Simulation summary

At the HSE06 level, interstitial H near the interface of monoclinic ZrO2(001) on amorphous SiO2 (0.1 Å into the amorphous SiO2 from interface 1, bonded to 1 O at charge +1, bonded to 1 Si + 1 Zr at charge -1) (remark: one site in one model; this method missed its lab check) shows a (+1/-1) charge transition level above the VBM of monoclinic ZrO2 of 4.47 eV, a (+1/-1) CTL below the CBM of m-ZrO2 of 0.74 eV, a +1/-1 CTL referenced to the VBM of amorphous SiO2 of 5.00 eV and a conduction band minimum of amorphous SiO2 minus the (+1/-1) charge transition level of 2.47 eV.